Calculated properties

Task: estimate the DFT-PBE result for CrScO3 in R3c, #161.
Answer: a-axis lattice constant 5.198 Å and lattice constant c 13.84 Å

Task: estimate the DFT (LDA) result for SnGeO2 in P4mm, #99.
Answer: modulus of rigidity (Hill average) 32.30 GPa, E_Hill 81.12 GPa and isotropic Poisson ratio (VRH) 0.256

Q: What does optB88-vdW give for Nb2CN in Amm2, #38 (remark: doubtful: it includes the strain energy of another functional's geometry)?
A: The enthalpy of formation is -0.85 eV per atom.

Q: What does DFT-PBE give for a neutral missing Si atom (v_Si) (site 5 of 9) in SnSi9 in Cm, #8 (30-atom host supercell) (remark: doubtful: the moment doesn't fit the electron count, so bands are partly filled on this k-mesh)?
A: The cell spin magnetic moment is 0.660 μB and the highest spin magnetic moment among all atomic sites is 0.069 μB.

Q: What does DFT-PBE give for a C dopant on a N site (C_N) in GaN in Cmc2_1, #36 (+1.5% biaxial strain in the (11-20) plane, 1/16 doping)?
A: The a-axis lattice constant is 3.194 Å, the lattice parameter b is 5.656 Å, the lattice constant c is 5.320 Å, the mean dopant–neighbour distance over the 4 closest atoms is 1.981 Å and the ΔV_atom/V_atom is 0.072 %.

Task: estimate the PBE+U result for CuCs2F6 in Fm-3m, #225.
Answer: highest spin magnetic moment among all atomic sites 0.799 μB

Q: What does DFT-PBE give for Ge(111) (9.8 Å thick hydrogen-passivated film)?
A: The E_vac − E_VBM is 4.34 eV.

Q: What does DFT-PBE give for GeSiCSn(11-20) in P3m1, #156 (5.6-Å-thick slab)?
A: The workfunction is 4.89 eV.

Task: estimate the DFT (r2SCAN) result for Si9C8As in Cm, #8 (middle dopant pair).
Answer: shortest As–As distance 4.442 Å

Task: estimate the DFT-PBE result for rock-salt LuSe(110) (9.8-Å-thick slab).
Answer: mean density of states in a window of roughly ±0.2 eV centred on EF 0.707 states/eV per atom

Task: estimate the DFT (LDA) result for TiTaAl4 in Amm2.
Answer: mean density of states in a window of roughly ±0.4 eV centred on EF 0.448 states/eV per atom

Task: estimate the DFT-PBEsol result for CoRh in P6_3/mmc, #194.
Answer: mean density of states in a window of roughly ±0.2 eV centred on EF 1.411 states/eV per atom, mean magnitude of the group velocity on the Fermi surface 2.980 10⁵ m/s, electron spin polarization in an energy window around EF -24.67 % and highest spin magnetic moment among all atomic sites 1.802 μB

Q: What does DFT (LDA) give for a Cd dopant on an Al site (Cd_Al) in AlInN2 in P3m1, #156 (1 of 9 replaced) (remark: doubtful: it includes the strain energy of another functional's geometry)?
A: The substitution energy is 4.75 eV.

Task: estimate the DFT-PBEsol result for a nanosheet of GaInS2.
Answer: E_vac − E_VBM 6.36 eV

Q: What does RPBE give for AgO4I(100) in I-42m, #121 (7.8-Å-thick slab)?
A: The electron affinity (EA) is 5.91 eV.

Task: estimate the PET-MAD-S 1.6 (machine-learned potential) result for LiGeSi(11-20) in R3m, #160 (5.8-Å-thick slab).
Answer: specific surface energy 0.93 J m-2

Q: What does HSE06@PBE give for ZnMgO2(10-10) in R-3m, #166 (3.5-Å-thick slab)?
A: The computed band gap is 2.95 eV.
Experimentally, Mg0.5Zn0.5O (alloy) has a band gap of 4.5 eV (film, metastable solid solution).

Task: estimate the DFT-PBEsol result for NiCoMo2(110) in Pmmm, #47 (8.6-Å-thick slab).
Answer: mean density of states in a window of roughly ±0.2 eV centred on EF 1.038 states/eV per atom

Task: estimate the DFT (LDA) result for Ca8SrBa(110) in P4/m, #83 (12.4-Å-thick slab) (remark: doubtful: it includes the strain energy of another functional's geometry).
Answer: specific surface energy 0.78 J m-2

Task: estimate the HSE06@PBE result for TaLaO4(010) in P2/c, #13 (17.0-Å-thick slab).
Answer: electron affinity (EA) 1.97 eV

Q: What does PBE+D3(BJ) give for Sb substituting for S (next to 3 W) in WTaS4 in P-6m2 (1 in 16) (remark: doubtful)?
A: The mean density of states in a window of roughly ±0.4 eV centred on EF is 0.473 states/eV per atom.

Task: estimate the DFT-PBEsol result for calcite-type AlBO3.
Answer: computed largest eigenvalue gap in the neighborhood of the Fermi level 5.798 eV and computed energy gap between occupied and unoccupied states 5.798 eV

Task: estimate the DFT-PBE result for MoW2TaS8 in P1, #1 (remark: doubtful: it includes the strain energy of another functional's geometry).
Answer: energy of mixing ΔE_mix (reference states: W3MoS8 and Ta3MoS8, both in space group Cm) 2.956 meV atom⁻¹

Q: What does HSE03 give for S substituting for Te (site 3 of 3) in BiTe in P-3m1 (1 in 18)?
A: The computed energy gap between occupied and unoccupied states is 0.048 eV.